Calculated properties

Crystal; Space group; Case; Functional; Remark; Result; observed
cristobalite silica; No. 92; (001) facet, top layer O, then Si; DFT-r2SCAN; -; surface energy per unit area 2.21 J/m^2; SiO2 (phase not stated): mean surface energy 0.287 J/m²
NaCl-type strontium sulfide; -; point defect Vac_S; r²SCAN+rVV10 with HSE06 band edges; further charges may be stable; emission FWHM at 300 K for electron capture in charge state +2 0.38 eV; -
calcium zirconate (CaZrO3); No. 167; (10-14) facet, top layer O, then CaZrO; DFT-r2SCAN; -; surface energy per unit area 1.27 J/m^2; -
ScI3; R-3; Se on I's site; DFT-HSE06; -; "(0/+) thermodynamic transition level above the valence band edge 0.67 eV; donor ionization energy (0/+) 2.37 eV; acceptor ionization energy (-/0) 0.99 eV; (-/0) thermodynamic transition level below the conduction band edge 2.05 eV"; -
Tb3CuSiSe7; No. 173; point defect Vac_Tb; r²SCAN with HSE06 band edges; "further charges may be stable; 4f levels left out"; "(-/+) thermodynamic transition level above the valence band edge 0.41 eV; (-/+) thermodynamic transition level below the conduction band edge 1.94 eV; (3-/2-) thermodynamic transition level above the valence band edge 1.04 eV; (3-/2-) thermodynamic transition level below the conduction band edge 1.31 eV"; -
SRO (SrRuO3); No. 167; (10-11) facet, top layer half a layer of SrO, then O; DFT-r2SCAN; -; surface energy per unit area 1.65 J/m^2; -
Ag2TeSeS2; No. 9; (11-1) facet, top layer Ag0.5Se (out of AgSe), then Ag, from the bulk band edges; r²SCAN+rVV10; -; CBM depth below vacuum 4.27 eV; -
tin disulfide (SnS2); No. 227; (210) facet, top layer 0.5 S (out of SnS2), then SnS1.5 (out of SnS2) and SnS2, from the bulk band edges; DFT-r2SCAN; -; CBM depth below vacuum 4.98 eV; SnS2 (P-3m1): electron affinity 4.16 eV (single crystal, 300 K, slight surface contamination, possible band bending, XPS and IPES)
Cu2Al2TeSe3; C2; (001) surface, ending in Se over Al, from the bulk band edges; DFT-r2SCAN; -; valence band maximum below the vacuum level 5.43 eV; -
C17H9Cl2NO3Pb; No. 2; (10-1) facet, top layer HCl (out of C2OH2Cl), then H (out of CH2), CH (out of CH2), C2OH (out of C2OH2Cl) and C, from the bulk band edges; r²SCAN+rVV10; -; valence band maximum below the vacuum level 6.28 eV; -
hafnium trisulfide (HfS3); No. 11; (10-1) facet, top layer half a layer of S, then Hf, half a layer of S and S; r²SCAN+rVV10; -; surface energy per unit area 0.47 J/m^2; -
EuRhSi3; No. 107; (001) facet, top layer Rh, then 2 Si and, on the other side, top layer Eu, then Si; DFT-r2SCAN; -; "γ_avg 1.49 J/m^2; mean direction-averaged surface stress (tensile positive) 1.3 N/m"; -
NdRh2Si2; No. 139; (001) facet, top layer Nd, then Si and, on the other side, top layer Si, then 2 Rh; DFT-r2SCAN; -; "γ_avg 1.53 J/m^2; mean direction-averaged surface stress (tensile positive) 0.5 N/m"; -
ScNbIr2Sb2; No. 31; (010) facet, top layer ScSb, then Ir; DFT-r2SCAN; -; surface energy per unit area 1.59 J/m^2; -
Ba2Yb(BO3)2Cl; No. 11; (10-1) facet, top layer Ba (out of BaO), then O, O (out of BaO) and B, from the bulk band edges; DFT-r2SCAN; -; valence band maximum below the vacuum level 4.01 eV; -
MgCdSe2; No. 160; point defect Li_Mg; r²SCAN+rVV10 with HSE06 band edges; further charges may be stable; "ZPL (e⁻ capture at q = 0) 1.83 eV; d_FC (electron capture, initial charge state 0) 0.47 eV; average phonon energy for electron capture in charge state 0 21 meV; Huang–Rhys factor S (lower bound, electron capture, q = 0) 22.8; configuration-coordinate crossing-point barrier for electron capture by the 0 charge state 0.99 eV; emission peak energy for radiative electron capture in charge state 0 1.36 eV"; -
hcp ruthenium; -; Zr as a dilute alloying solute; DFT-r2SCAN; it replaces Ru; "enthalpy of dissolution of the solute from its elemental form -0.25 eV; dissolution energy at saturation 1.19 eV; volume change of the host lattice 6.9 Å³ per solute atom; strongest solute–vacancy binding energy among neighboring sites 0.50 eV"; -
beta-gallium oxide; No. 12; Ca_Ga-Vac_Ga complex; PBE0; Ca_Ga–v_Ga can rearrange into a lower defect; metastable (2-/-) thermodynamic transition level above the valence band edge 2.89 eV; -
TlBiS2; R-3m; S vacancy; r²SCAN+rVV10 with HSE06 band edges; further charges may be stable; "(0/2+) thermodynamic transition level above the valence band edge 0.53 eV; (0/2+) thermodynamic transition level below the conduction band edge 0.30 eV"; -
alumina (Al2O3); -; interstitial palladium diffusion, corundum, neutral charge state; DFT-HSE06; "r2SCAN's value in the smaller cell, where this and the later corrections are taken, differs from the larger cell's by 0.24 eV; this method missed its lab check"; E_mig (within the (0 0 1) plane) 1.54 eV; -
cinnabar (HgS); P3221; (11-20) surface, ending in S over 2 Hg, from the bulk band edges; DFT-HSE06; -; CBM depth below vacuum 4.44 eV; -
BaAg2SnSe4; No. 23; point defect Al_Sn; DFT-HSE06; -; "acceptor ionization energy (-/0) 0.03 eV; (-/0) thermodynamic transition level below the conduction band edge 0.83 eV"; -
layered perovskite distrontium ruthenate; -; point defect Vac_O×, Wyckoff 4c, x = 0, y = 0.5, z = 0, oxygen-rich; DFT-r2SCAN; -; "formation energy without structural relaxation 4.43 eV; change in total magnetic moment 0.9 μ_B"; -
Ba2WO3F4; No. 9; fluorine vacancy diffusion, ion charge: -1, path: the easiest; r²SCAN on a learned potential's paths; -; migration barrier E_m 0.39 eV; -